Compound & Space group & Case & Method & Minimum Br-Ir distance [Å] & Minimum Br-Si distance [Å] & off-centre distance of bromine from the closest ideal silicon site (vacated) [Å] \\
\hline
iridium monosilicide & Pnma & point defect $\mathrm{Br_{i}}$, most stable site, Br takes a site of Si and pushes that atom out, Br next to 6 Ir and 3 Si, host Si displaced off the lattice sites & r2SCAN & 2.52 & 2.88 & 0.14 \\